Simulation summary

1. SnGe3Si8 (space group P3m1), neutral Si vacancy (site 5 of 8), 36-atom cell: PBEsol mean outward shift of the defect site's first shell of neighbours -0.382 Å, largest shift of a host atom 0.565 Å
2. cubic scandium dodecaboride, (001) surface, 3.7 Å film: PET-MAD-S 1.6 (machine-learned potential) surface energy 3.6 J/m²
3. PZT 50/50 (space group Pm, No. 6), P-on-O substitution (PO) (next to 1 Zr), 1 in 18: r²SCAN net spin moment of the cell 1 μB, largest spin moment on one atom 0.306 μB
4. Co<sub>2</sub>NiSi<sub>6</sub> (space group I4/mmm, No. 139), (100) surface, 3.8 Å film: PBEsol (remark: doubtful: the cell's symmetry or starting geometry may have kept it from a lower structure) work function 4.8 eV